Σ19 (331)[1-10] symmetric tilt grain boundary in fcc Ir, uniaxial strain along the GB normal at 0 K with no lateral strain, 28-site bicrystal supercell, shortest dimension 2.7 Å, 13 Å between GBs, E_cut = 450 eV, zero strain at the clean bicrystal length, positive in tension
functional: PBEsol
normal stress (at 0% strain): 0.7 GPa
normal stress (at 3% strain): 16.0 GPa
normal stress (at 6% strain): 27.5 GPa
normal stress (at 9% strain): 34.1 GPa
normal stress (at 12% strain): 36.1 GPa
normal stress (at 15% strain): 38.7 GPa

Ti substituting for Cu at the Σ5 (210)[001] symmetric tilt grain boundary in fcc Cu, one Ti atom per 0.14 nm² of boundary, pulled along its normal at 0 K with the lateral lattice held, 30-site bicrystal 3.6 Å across at its narrowest with boundaries 12 Å apart, strain counted from the clean bicrystal's length, tension positive
functional: r2SCAN
normal stress (at 0% strain): 0.3 GPa
normal stress (at 3% strain): 5.4 GPa
normal stress (at 6% strain): 8.8 GPa
normal stress (at 9% strain): 12.0 GPa
normal stress (at 12% strain): 14.8 GPa
normal stress (at 15% strain): 16.8 GPa

substitutional bismuth at the Σ7 (321)[1̄11] symmetric tilt grain boundary of fcc Al, one bismuth atom for every 0.30 nm² of grain boundary, elongated normal to it at 0 K with transverse dimensions constrained, 52-site bicrystal of least width 4.9 Å, boundaries separated by 14 Å, strain based on the clean bicrystal's length, positive values tensile
functional: r2SCAN
remark: not fully relaxed; a rearranged structure's, as it has already given way in part
normal stress (at 21% strain): 4.1 GPa
normal stress (at 30% strain): 3.6 GPa

defect-free single crystal of CsCl-type RhAl, tension normal to (111) at 0 K, lateral lattice fixed, no shear, smallest cell so no slip is possible, tensile stress positive
functional: r2SCAN
normal stress (at 18% strain): 29.6 GPa
normal stress (at 21% strain): 30.7 GPa
normal stress (at 24% strain): 31.1 GPa
normal stress (at 27% strain): 31.2 GPa
normal stress (at 27.75% strain): 31.2 GPa
normal stress (at 28.5% strain): 31.2 GPa

Σ3 (110) twist grain boundary in bcc Mo, uniaxial strain along the GB normal at 0 K with no lateral strain, 39-site bicrystal supercell, shortest dimension 2.7 Å, 15 Å between GBs, E_cut = 450 eV, zero strain at the clean bicrystal length, positive in tension
functional: RPBE
remark: not fully relaxed
normal stress (at 19.5% strain): 23.5 GPa
normal stress (at 21% strain): 25.4 GPa

perfect crystal of fluorite CoSi2, tension normal to (111) at 0 K, lateral lattice fixed, no shear, smallest cell so no slip is possible, tensile stress positive
functional: RPBE
remark: not fully relaxed
normal stress (at 30% strain): 19.1 GPa

perfect crystal of fluorite NiSi2, tension normal to (111) at 0 K, lateral lattice fixed, no shear, smallest cell so no slip is possible, tensile stress positive
functional: PBEsol
normal stress (at 36% strain): 31.0 GPa
normal stress (at 39% strain): 31.0 GPa
normal stress (at 39.75% strain): 31.0 GPa
normal stress (at 40.5% strain): 30.9 GPa
normal stress (at 42% strain): 30.8 GPa
normal stress (at 45% strain): 30.3 GPa

substitutional bismuth at the Σ7 (321)[1̄11] symmetric tilt grain boundary of fcc Au, one bismuth atom for every 0.32 nm² of grain boundary, elongated normal to it at 0 K with transverse dimensions constrained, 44-site bicrystal of least width 5.1 Å, boundaries separated by 12 Å, strain based on the clean bicrystal's length, positive values tensile
functional: PBEsol
normal stress (at 0% strain): -4.0 GPa
normal stress (at 3% strain): 1.6 GPa
normal stress (at 6% strain): 5.8 GPa
normal stress (at 9% strain): 8.4 GPa
normal stress (at 12% strain): 9.7 GPa
normal stress (at 12.75% strain): 10.0 GPa